vdW-DF2 run on lisiguangite (CuPtBiS3), (001) face, film 18.7 angstroms in thickness finished: ionization energy = 5.26 eV